Simulation summary

Within B2GP-PLYP-D3(BJ)//ωB97X-D3(BJ), the gas-phase ion-pair formation e⁻ + Sn(O)Me2 → Sn(O)Me⁺ (rearranged) + CH3⁻ + e⁻ (remark: not checked against measurements) is found to have a thermodynamic energy threshold E_thr at 0 K of 7.65 eV.

the gas-phase dissociative electron attachment e⁻ + TaCl3(NEtMe) → TaCl3⁻ + NEtMe was studied in PBE0-D3(BJ)//ωB97X-D3(BJ) (remark: not checked against measurements; a ground state's spin is unsure), where its thermodynamic energy threshold E_thr at 0 K equals 2.41 eV.

Within ωB97M-V//ωB97X-D3(BJ), the gas-phase dissociative electron attachment e⁻ + Nb(NMe2)4 → Nb(NMe2)3 + NMe2⁻ (remark: not checked against measurements) is found to have a thermodynamic energy threshold E_thr at 0 K of 3.11 eV.

Within r2SCAN-D4//ωB97X-D3(BJ), the H⁻ + Ga(OH)₂⁺ ion-pair channel of gas-phase GaH(OH)₂ under electron impact (remark: not checked against measurements) is found to have a thermodynamic energy threshold E_thr at 0 K of 10.47 eV.